Computed values

hybrid DFT (HSE06) predicts that YLaSbSe [P2/m] has a theoretical bandgap energy of 0.0 eV.
SevenNet-0+D3(BJ) (machine-learned potential) gives Pb2La2S3OCl2 [Pm] a cell volume per atom of 29 Å³ per atom.